{"compound": "indium zinc oxide (amorphous, 1 In per 2 Zn)", "system": "11 O atoms (those within 4 Å of the defect) at an O vacancy (charge +2; the missing O was bonded to 1 In and 3 Zn; nearest metals Zn at 2.3 Å, In at 2.4 Å, Zn at 2.8 Å, Zn at 2.9 Å and Zn at 3.0 Å)", "method": "r2SCAN", "remark": "not checked against measurements; a learned potential made the glass; without the cell's charged background, about 0.2 eV higher per unit of positive charge", "average initial-state O 1s BE shift vs. the same atoms in the defect-free cell [eV]": 0.38}
{"compound": "amorphous In-Ga-Zn oxide (In:Ga:Zn = 2:1:3)", "system": "20 non-hydroxyl O atoms (those within 4 Å of the defect) at an O vacancy holding two H (charge +2; as one H on metal and a hydroxyl; the missing O was bonded to 4 In; nearest metals In at 2.2 Å, In at 2.2 Å, In at 2.5 Å, Zn at 3.0 Å and In at 3.1 Å)", "method": "r2SCAN", "remark": "not checked against measurements; a learned potential made the glass; includes a lasting rearrangement of the glass; without the cell's charged background, about 0.2 eV higher per unit of positive charge", "average initial-state O 1s BE shift vs. the same atoms in the defect-free cell [eV]": 0.16}
{"compound": "In-Ga-Zn oxide (amorphous, 1:4:1 metal atomic ratio)", "system": "11 O atoms (those within 4 Å of the defect) at an O vacancy (charge +2; the missing O was bonded to 3 Ga; nearest metals Ga at 2.3 Å, Ga at 2.3 Å, Ga at 2.9 Å, Zn at 3.0 Å and Ga at 3.0 Å)", "method": "r2SCAN", "remark": "not checked against measurements; a learned potential made the glass; includes a lasting rearrangement of the glass; without the cell's charged background, about 0.2 eV higher per unit of positive charge", "average initial-state O 1s BE shift vs. the same atoms in the defect-free cell [eV]": 0.11}
{"compound": "In-Ga-Zn oxide (amorphous, 4:1:1 metal atomic ratio)", "system": "12 O atoms (those within 4 Å of the defect) at interstitial H (charge -1; as H on metal; nearest metals Zn at 1.7 Å, In at 1.8 Å, Ga at 2.8 Å, In at 3.3 Å and In at 3.4 Å)", "method": "r2SCAN", "remark": "not checked against measurements; a learned potential made the glass; usually not the lowest form at this charge; without the cell's charged background, about 0.2 eV higher per unit of positive charge", "average initial-state O 1s BE shift vs. the same atoms in the defect-free cell [eV]": 0.02}
{"compound": "indium zinc oxide (amorphous, 2 In per 1 Zn)", "system": "11 O atoms (those within 4 Å of the defect) at an O vacancy (charge +2; the missing O was bonded to 4 In and 1 Zn; nearest metals In at 2.3 Å, In at 2.3 Å, Zn at 2.4 Å, In at 2.4 Å and In at 2.5 Å)", "method": "r2SCAN", "remark": "not checked against measurements; a learned potential made the glass; without the cell's charged background, about 0.2 eV higher per unit of positive charge", "average initial-state O 1s BE shift vs. the same atoms in the defect-free cell [eV]": 0.34}
{"compound": "gallium zinc oxide (amorphous, 1 Ga per 2 Zn)", "system": "13 O atoms (those within 4 Å of the defect) at an O vacancy holding one H (charge -1; as H on metal; the missing O was bonded to 4 Zn; nearest metals Zn at 1.7 Å, Zn at 2.0 Å, Zn at 2.3 Å, Zn at 2.7 Å and Zn at 3.3 Å)", "method": "r2SCAN", "remark": "not checked against measurements; a learned potential made the glass; it may ionize in a larger cell; metals trap two of the electrons, and in HSE06 such forms are almost never as stable as charge +1; includes a lasting rearrangement of the glass; without the cell's charged background, about 0.2 eV higher per unit of positive charge", "average initial-state O 1s BE shift vs. the same atoms in the defect-free cell [eV]": -0.14}
{"compound": "amorphous InGaZnO4", "system": "12 O atoms (those within 4 Å of the defect) at an O vacancy (charge +2; the missing O was bonded to 2 Ga and 1 Zn; nearest metals Zn at 2.1 Å, Ga at 2.4 Å, Zn at 2.9 Å, Ga at 2.9 Å and In at 3.1 Å)", "method": "r2SCAN", "remark": "not checked against measurements; a learned potential made the glass; without the cell's charged background, about 0.2 eV higher per unit of positive charge", "average initial-state O 1s BE shift vs. the same atoms in the defect-free cell [eV]": 0.21}
{"compound": "gallium zinc oxide (amorphous, 2 Ga per 1 Zn)", "system": "14 O atoms (those within 4 Å of the defect) at an O vacancy (charge +2; the missing O was bonded to 2 Ga and 1 Zn; nearest metals Zn at 1.9 Å, Ga at 1.9 Å, Ga at 3.0 Å, Zn at 3.3 Å and Ga at 3.5 Å)", "method": "r2SCAN", "remark": "not checked against measurements; a learned potential made the glass; without the cell's charged background, about 0.2 eV higher per unit of positive charge", "average initial-state O 1s BE shift vs. the same atoms in the defect-free cell [eV]": 0.26}
{"compound": "gallium zinc oxide (amorphous, 5 Ga per 1 Zn)", "system": "20 non-hydroxyl O atoms (those within 4 Å of the defect) at an O vacancy holding two H (charge +2; as one H on metal and a hydroxyl; the missing O was bonded to 3 Ga; nearest metals Ga at 1.8 Å, Ga at 1.8 Å, Ga at 2.5 Å, Ga at 3.3 Å and Ga at 3.4 Å)", "method": "r2SCAN", "remark": "not checked against measurements; a learned potential made the glass; without the cell's charged background, about 0.2 eV higher per unit of positive charge", "average initial-state O 1s BE shift vs. the same atoms in the defect-free cell [eV]": 0.26}